Task: estimate the r2SCAN+rVV10 result for the niobium palladium telluride NbPdTe$_5$ (space group Pnma, #62).
Answer: V/N 27.6 A^3/atom

Task: estimate the PBEsol+U+V (U and V by linear response) result for Mn3WO6 (space group R-3) (element: W).
Answer: maximum atomic moment m$_{max}$ within PBEsol+U+V 4.16 μ_B

Task: estimate the r2SCAN+rVV10 result for the yttrium indium oxide Y$_6$In$_3$O$_2$ (space group I4/mmm, #139).
Answer: formation energy per atom -1.51 eV per atom

Task: estimate the HSE result for ordered Ga$_{0.125}$Al$_{0.875}$N (space group Cm, #8).
Answer: ρ 3.66 g/cm³ and formation energy with respect to competing phases 3 meV/atom

Task: estimate the r²SCAN result for a dilute Ga solute in B20 CoSi (space group P213).
Answer: solution energy of Ga -0.15 eV, solution energy of Ga at the solubility limit 0.23 eV and ΔV per Ga atom 3.0 Å3

Q: What does r2SCANh give for ordered Hf$_{0.875}$Ti$_{0.125}$SnO$_4$ (space group Fmmm, #69)?
A: The formation energy per atom is -2.79 eV per atom.

Task: estimate the r²SCAN result for Sc4MgAg3 (space group Pmmm).
Answer: formation energy per atom -0.20 eV per atom

Q: What does r²SCAN give for Ni3Sn-type ZrNi$_3$?
A: The incompressibility is 188 GPa.